Calculated properties

vdW-DF-cx run on NaAg4Cl5 [I4/mmm], (100) surface, 5.8 Å film (remark: doubtful: the cells may differ in a second way, such as a distortion that only some of them made, so their differences needn't come from the stated change) finished: calculated bandgap = 1.27 eV
DFT-HSE06 run on SnBi2PbO6 [R3] finished: calculated bandgap = 3.00 eV